Computed values

monoclinic Pb1 S3 (No. 11) was studied in r2SCAN shifted to the HSE06 gap+SOC, where its refractive index at 589 nm (along b) equals 3.54, its refractive index at 589 nm (at 4° from c) equals 3.43 and its refractive index at 589 nm (nearly perpendicular to the bc plane) equals 3.65.
orthorhombic B1 K1 Na2 O3 (No. 59) was studied in r2SCAN shifted to the HSE06 gap, where its refractive index at 589 nm (along a) equals 1.56, its refractive index at 589 nm (along b) equals 1.53 and its refractive index at 589 nm (along c) equals 1.58.
monoclinic libethenite (Cu<sub>2</sub>(PO<sub>4</sub>)(OH)) was studied in r2SCAN shifted to the HSE06 gap, where its refractive index at 589 nm (along b) equals 1.77, its refractive index at 589 nm (at 12° from a) equals 1.83 and its refractive index at 589 nm (at 48° from c) equals 1.89.
Within r2SCAN+U shifted to the HSE06 gap, AgCoRuF6 (P-31c) is found to have a refractive index at 589 nm (across c) of 1.68 and a refractive index at 589 nm (along c) of 1.63.
monoclinic K2 O6 Os1 Rb3 (No. 12) was studied in r2SCAN shifted to the HSE06 gap, where its refractive index at 589 nm (at 36° from a) equals 1.39, its refractive index at 589 nm (at 46° from b) equals 1.75 and its refractive index at 589 nm (at 54° from a) equals 1.88.
monoclinic Be1 Ca1 Cl5 K1 (No. 15) was studied in r2SCAN+rVV10 shifted to the HSE06 gap, where its refractive index at 589 nm (nearly perpendicular to the bc plane) equals 1.64, its refractive index at 589 nm (at 4° from c) equals 1.65 and its refractive index at 589 nm (along b) equals 1.65.
Within r2SCAN shifted to the HSE06 gap, monoclinic Br1 Cl1 N2 Sr4 (No. 10) is found to have a refractive index at 589 nm (along a) of 2.18, a refractive index at 589 nm (along b) of 2.18 and a refractive index at 589 nm (perpendicular to the ab plane) of 2.19.
Within r2SCAN+rVV10 shifted to the HSE06 gap, orthorhombic Cl3 F1 K2 Pt1 (No. 38) is found to have a refractive index at 589 nm (along a) of 1.69, a refractive index at 589 nm (along b) of 1.86 and a refractive index at 589 nm (along c) of 1.77.
LiMoO2(AsO4) (P21) was studied in r2SCAN shifted to the HSE06 gap, where its refractive index at 589 nm (at 22° from c) equals 1.94, its refractive index at 589 nm (along b) equals 2.01 and its refractive index at 589 nm (at 18° from a) equals 2.05.
triclinic Ag1 Br6 Tl2 V1 (No. 2) was studied in r2SCAN+U+rVV10 shifted to the HSE06 gap, where its refractive index at 589 nm (at 61° from c) equals 2.32, its refractive index at 589 nm (at 31° from c) equals 2.35 and its refractive index at 589 nm (at 39° from a) equals 2.39.
orthorhombic Pr<sub>2</sub>SiO<sub>4</sub>Te was studied in r2SCAN shifted to the HSE06 gap, where its refractive index at 589 nm (along a) equals 2.50, its refractive index at 589 nm (along b) equals 2.52 and its refractive index at 589 nm (along c) equals 2.46.
Within r2SCAN shifted to the HSE06 gap, X2-Y<sub>2</sub>SiO<sub>5</sub> (No. 15) is found to have a refractive index at 589 nm (along b) of 1.79, a refractive index at 589 nm (perpendicular to the bc plane) of 1.79 and a refractive index at 589 nm (along c) of 1.81. Experimentally, Y2SiO5 (C2/c) has a refractive index of 1.8 (at 420 nm, at emission peak wavelength) and a refractive index of 1.785 (single crystal, at 633 nm, printed as n_xy).
Within r2SCAN shifted to the HSE06 gap, LiAgPb2F6 (R-3) is found to have a refractive index at 589 nm (across c) of 1.78 and a refractive index at 589 nm (along c) of 1.83.
tetragonal Cs1 Na2 Nb1 O4 (No. 121) was studied in r2SCAN shifted to the HSE06 gap, where its refractive index at 589 nm (across c) equals 1.76 and its refractive index at 589 nm (along c) equals 1.77.
monoclinic C<sub>18</sub>H<sub>14</sub>ClNO<sub>2</sub> (No. 4) was studied in r2SCAN+rVV10 shifted to the HSE06 gap, where its refractive index at 589 nm (at 41° from a) equals 1.80, its refractive index at 589 nm (along b) equals 1.83 and its refractive index at 589 nm (at 37° from c) equals 1.99.
Within r2SCAN+U shifted to the HSE06 gap, monoclinic Mo2 O13 P3 (No. 14) is found to have a refractive index at 589 nm (along c) of 1.94, a refractive index at 589 nm (along b) of 1.99 and a refractive index at 589 nm (perpendicular to the bc plane) of 2.06.
Within r2SCAN shifted to the HSE06 gap, rhombohedral Ag2 Nb4 O11 (No. 167) is found to have a refractive index at 589 nm (across c) of 2.45 and a refractive index at 589 nm (along c) of 2.61.
tetragonal F8 Na1 Rb2 U1 (No. 119) was studied in r2SCAN+U shifted to the HSE06 gap, where its refractive index at 589 nm (across c) equals 1.51 and its refractive index at 589 nm (along c) equals 1.52.
Within r2SCAN shifted to the HSE06 gap, monoclinic Ag1 Ge2 Hf1 O7 (No. 5) is found to have a refractive index at 589 nm (at 28° from c) of 2.18, a refractive index at 589 nm (along b) of 2.76 and a refractive index at 589 nm (at 42° from a) of 2.78.
tetragonal At1 Cs1 F1 (No. 139) was studied in r2SCAN shifted to the HSE06 gap+SOC, where its refractive index at 589 nm (across c) equals 1.78 and its refractive index at 589 nm (along c) equals 2.69.
Within r2SCAN+rVV10 shifted to the HSE06 gap, monoclinic H1 Rb2 Sb1 Zn1 (No. 11) is found to have a refractive index at 589 nm (perpendicular to the ab plane) of 2.52, a refractive index at 589 nm (along a) of 2.55 and a refractive index at 589 nm (along b) of 3.66.
Within r2SCAN+rVV10 shifted to the HSE06 gap, monoclinic C<sub>6</sub>H<sub>8</sub>N<sub>2</sub>O<sub>4</sub> (No. 14) is found to have a refractive index at 589 nm (at 21° from a) of 1.75, a refractive index at 589 nm (along b) of 1.96 and a refractive index at 589 nm (at 36° from c) of 2.66.
Within r2SCAN+rVV10 shifted to the HSE06 gap, rhombohedral I6 Na1 Pu1 Tl2 (No. 146) is found to have a refractive index at 589 nm (across c) of 2.06 and a refractive index at 589 nm (along c) of 2.01.
Within r2SCAN shifted to the HSE06 gap, rhombohedral Er1 Na1 O2 (No. 166) is found to have a refractive index at 589 nm (across c) of 1.86 and a refractive index at 589 nm (along c) of 1.77.